Relaxed structures from a DFT study of a free-standing 0.58 nm diameter [10-10] nanowire of TaSi2 (P6222); 15 atoms per repeat

They can include metastable forms, forms that only their symmetry keeps from distorting, and reference structures, such as a clean host or a free molecule. Many lattices were held, and may come from another functional.

A wire (10 Si and 5 Ta atoms), relaxed in PBEsol:
15
Lattice="8.2839 0 0 0 16.2 0 0 -8.1 14.0296" pbc="T F F"
Si 6.844 3.784 4.526
Ta 4.332 4.027 4.983
Si 1.877 4.49 5.032
Si 8.098 5.691 5.258
Si 8.118 3.129 6.501
Si 5.033 2.407 6.649
Si 3.527 5.72 6.73
Ta 6.159 4.941 6.832
Ta 2.402 3.116 7.144
Ta 1.053 5.461 7.437
Si 4.261 4.315 8.529
Ta 6.453 2.999 8.665
Si 4.056 1.956 8.816
Si 0.658 3.401 8.964
Si 7.498 5.312 9.156

A wire (10 Si and 5 Ta atoms), relaxed in PBEsol:
15
Lattice="8.2839 0 0 0 16.2 0 0 -8.1 14.0296" pbc="T F F"
Si 6.317 2.841 4.64
Si 1.967 5.259 4.64
Ta 4.142 4.05 4.733
Si 7.895 2.898 6.366
Si 0.389 5.202 6.366
Ta 2.241 3.292 6.534
Ta 6.043 4.808 6.534
Si 4.745 2.425 6.602
Si 3.539 5.675 6.602
Ta 6.218 3.132 8.547
Ta 2.066 4.968 8.547
Si 0.505 2.927 8.721
Si 7.778 5.173 8.721
Si 3.615 2.948 8.835
Si 4.67 5.152 8.835

A wire (10 Si and 5 Ta atoms, spin-polarized), relaxed in r2SCAN:
15
Lattice="8.2839 0 0 0 16.2 0 0 -8.1 14.0296" pbc="T F F"
Si 6.851 3.794 4.527
Ta 4.337 4.01 4.985
Si 1.898 4.517 5.041
Si 8.109 5.686 5.227
Si 8.111 3.123 6.5
Si 5.019 2.399 6.674
Si 3.531 5.728 6.74
Ta 6.161 4.956 6.829
Ta 2.394 3.11 7.143
Ta 1.035 5.48 7.428
Si 4.256 4.278 8.492
Ta 6.442 3.028 8.697
Si 4.052 1.93 8.819
Si 0.645 3.39 8.937
Si 7.526 5.321 9.183
